initially bare amorphous InGaZnO4, after adsorbing 7.7 HCl per nm², removal of one surface atom as GaCl3(g), 1.16 nm² cell by RPBE//r2SCAN+rVV10 (remark: not checked against measurements; a rebuilt layer, which a real surface needn't reach; an upper bound; one patch of a glass that a learned potential made) -> lowest-energy removal cost among the sites examined, any ligands taken off the surface 2.01 eV
cubic Mo (#229), isolated [111] nanowire with a diameter of 0.94 nm, made, 12 atoms per repeat, 300 K, current along the wire by RPBE on rescaled r2SCAN geometries (remark: not checked against measurements; functionals differ widely on its moments; the k-mesh may miscount a channel) -> Sharvin conductance 10.2 G₀, ballistic conductance normalised to cross-sectional area 1.13 ×10¹⁵ S/m², ratio of ballistic conductance per cross-sectional area to that of the bulk 0.923, σ/σ<sub>bulk</sub> (same constant τ) 0.546
α-cristobalite SiO<sub>2</sub>(101) slab with single (Q3) silanols at a coverage of 4.9 nm⁻², Cl atom (bonded to Hf; accepting an H bond from O; Cl-Hf 2.37 Å; one of 2 alike) of intact adsorbed HfCl4, coverage 0.61 per nm² by r2SCAN ΔSCF on r2SCAN+rVV10 geometries (remark: not checked against measurements) -> ΔBE(Cl 2p3/2) vs. Cl bonded to Hf in HfCl<sub>4</sub>(g) -1.29 eV, initial-state component of the Cl 2p3/2 binding energy shift with respect to Cl bound to Hf in gaseous HfCl<sub>4</sub> -0.52 eV, core-hole screening part of the Cl 2p3/2 CLS relative to Cl bonded to Hf in an isolated HfCl<sub>4</sub> molecule -0.77 eV
amorphous HfO<sub>2</sub> surface bearing 6.7 OH groups per nm², reaction [C6H13S]* + Hf(NMe2)4 → NMe2* + [C6H13S]Hf(NMe2)3 (Hf(NMe2)4 = tetrakis(dimethylamido)hafnium) at a full inhibitor layer of hexanethiol (bound by HexSH + OH* → C6H13S* + H2O; 4.2 per nm²), less one molecule per cell,, 1.19 nm² cell by HSE06-D3(BJ)//r2SCAN+rVV10 (remark: not checked against measurements; from a constrained structure, not a true saddle; one patch of a glass that a learned potential made; the constraint may raise the top) -> energy of the transition state with respect to the separated reactants 0.32 eV, activation energy from the adsorbed state 1.13 eV
(111) surface of silicon with one H atop every top-layer Si atom, etch step (*Si)3SiH + HF(g) → (*Si)2SiHF + *SiH (HF breaking the Si-Si back bond), 1.15 nm² cell by r2SCAN+rVV10 -> zero-point correction to the activation barrier from the adsorbed state -0.12 eV, ZPE correction to E<sub>TS</sub> (referenced to separated reactants) -0.07 eV, change in zero-point energy on adsorption, before reaction 0.04 eV, zero-point contribution to the reaction energy, referenced to the separated reactants and taken to the product 0.04 eV
non-crystalline Ga-Zn oxide of metal composition Ga:Zn = 1:5, Zn atom (bonded to 3 O and 1 H; to 4 O without the defect; 1.71 Å from the defect) at an O vacancy holding two H (charge 0; as two H on metals; the missing O was bonded to 2 Ga and 1 Zn; nearest metals Ga at 1.7 Å, Zn at 1.9 Å, Ga at 2.9 Å, Zn at 3.4 Å and Zn at 3.6 Å) by DFT-r2SCAN (remark: such values missed their lab check; a learned potential made the glass; includes a lasting rearrangement of the glass) -> C_Q(⁶⁷Zn) 12.5 MHz, quadrupolar asymmetry 0.41
clean (100) surface of TiN, inhibitor layer of methanethiol (bound by MeSH → CH3S* + ½ H2), 1.78 nm² cell, 0.6 molecules per nm² by r2SCAN+rVV10 (remark: its electronic state is in doubt) -> average S-Ti bond length to the surface 2.64 Å, mean Q<sub>Bader</sub> of a molecule's largest adsorbed fragment -0.61 e, Δμ per cell vs. the uninhibited surface (positive for positive end outward) -0.29 e Å
cubic Ru (#225), W_Ru at the (111) CTB by DFT-r2SCAN -> Q<sub>Bader</sub>(W), site nearest the fault plane 0.93 e, d<sub>NN</sub>(W), site closest to fault plane 2.659 Å, net atomic charge of W from Bader analysis, far from the fault 0.89 e, W nearest-neighbour distance far from the fault plane 2.688 Å, relaxation volume Ω<sub>rel</sub> in the bulk-like region distant from the fault 2.4 Å^3
3C-SiC (F-43m), B on C's site next to B on C's site, in its lowest form at each charge by DD-r2SCAN (remark: not checked against measurements) -> minimum principal component of the elastic dipole tensor for q = 0 (positive = expansive) -6.2 eV, middle principal value of the elastic dipole tensor P<sub>ij</sub> at q = 0 (positive = expands the crystal) 21.8 eV, highest principal component of the elastic dipole tensor, P<sub>max</sub> (charge state 0, positive for expansion of the host) 22.2 eV
ZnMe2 adsorbed on bare CoSi2(111), ending in a Si-Co-Si trilayer, coverage 0.91 per nm², intact by vdW-DF2 (remark: not checked against measurements; at best metastable, as a reacted form is lower in r2SCAN+rVV10) -> ΔE<sub>ads</sub> (negative means binding) -0.34 eV
Ga at the Σ5 (210)[001] symmetric tilt grain boundary in fcc Ag, one solute atom per 0.75 nm² by DFT-r2SCAN (remark: this method missed its lab check) -> segregation energy at the most stable site, relative to a substitutional site in bulk Ag (negative = favorable segregation) -0.31 eV
the aqueous equilibrium [Ru(NO3)(H2O)5]⁺ ⇌ [Ru(NO3)(OH)(H2O)4] + H⁺, ligand, in any protonation state: nitrate by r2SCAN-D4/SMD//B3LYP-D4 with 12 explicit outer waters (remark: the same calculation in ωB97M-V/SMD missed its lab check; the method's mean absolute error on like measurements is 2.6 log units) -> dissociation constant (pKa, 25 °C) 6.7
interstitial C at the (110) twin boundary in MnP-type NiSi, most stable site, one solute atom per 0.68 nm² by DFT-r2SCAN -> distance between the carbon solute and its closest silicon neighbor 1.84 Å, distance between the carbon solute and its closest nickel neighbor 1.96 Å, Bader charge of solute C -2.33 e, carbon solute atomic volume from Voronoi analysis 8.3 Å^3
atomic O adsorbed on H-covered Co(0001) (1 ML H in fcc sites), coverage 1.19 per nm² by rev-vdW-DF2 (remark: at best metastable, as a reacted form is lower in r2SCAN+rVV10; a bond of the surface opens) -> shortest O-Co bond length between adsorbate and surface 1.82 Å
tetragonal MoSi<sub>2</sub> (#139), isolated [001] nanowire with a diameter of 0.77 nm, made, 27 atoms per repeat, as Mo9Si18 by DFT-r2SCAN -> fraction of bulk bonds broken in the ideal cut (bond cutoff 3.13 Å) 27 %, undercoordinated atom fraction (as cut, before relaxation) 89 %
transition state in the aqueous cleavage of the Si-O bond of Si(OSiH3)3-OSiH3 (a cluster model of SiO2) by water (helped by H3PO4), 3 further explicit waters, etchant at 1 mol/L, direct path with no adduct; at this point: Si-O forms, Si-O breaks and 4 H transfers by ωB97M-V/SMD//B3LYP-D4 -> Si-O WBO (bond to leaving group) 0.47, q<sub>IAO</sub>(central Si) 1.85 e, partial charge on the leaving oxygen from intrinsic atomic orbital analysis -0.96 e, Wiberg index of the developing Si···O bond 0.55
the gas-phase reaction Hhfac → CF3CCC(CF3)O + H2O, Hhfac: hexafluoroacetylacetone (enol), hfac: hexafluoroacetylacetonate by ωB97M-V//PBE0-D3(BJ) in PySCF (remark: not checked against measurements) -> molar reaction enthalpy at 298 K 208.0 kJ mol⁻¹
gas-phase dissociative ionization e⁻ + RuEt(CO)2 → RuEt(CO)⁺ (rearranged) + CO + 2 e⁻ by CCSD(T)//ωB97X-D3(BJ) (remark: not checked against measurements; a ground state's spin is unsure) -> minimum energy thermochemically required for the reaction at 0 K 8.72 eV
gas-phase reaction Sn(NiPr2)4 → SnH(NiPr2)3 + iPrN=CMe2 by transition-state theory on PBE0-D3(BJ) (remark: not checked against measurements) -> log10(k∞/s⁻¹) at 200 °C -13.0, log10(k∞/s⁻¹) at 300 °C -8.4, log10(k∞/s⁻¹) at 400 °C -5.1
the reactant complex of the gas-phase reaction C6H5NH2 + Si(OH)(OSiH3)3 → H2O + Si(OSiH3)3(NHC6H5), singlet; second reactant: a molecular model of a lone silanol; surface modeled: silica by PW6B95-D3(BJ)//ωB97X-D3(BJ) (remark: not checked against measurements) -> enthalpy at 298 K with respect to the infinitely separated reactants -34.3 kJ mol⁻¹
amorphous Si3N4 with 4.3 NH2 and 4.3 NH per nm², bis(acetylacetonato)dioxomolybdenum adsorbed on a full inhibitor layer of acetylacetone (enol) (bound by Hacac + NH2* → C5H7O2* + NH3; 3.4 per nm²), less one molecule per cell,, 1.16 nm² cell by HSE06-D3(BJ)//r2SCAN+rVV10 (remark: not checked against measurements; crowded by its periodic images; one patch of a glass that a learned potential made; the slab has a lower form) -> molecular E<sub>ads</sub>, negative for exothermic adsorption -1.15 eV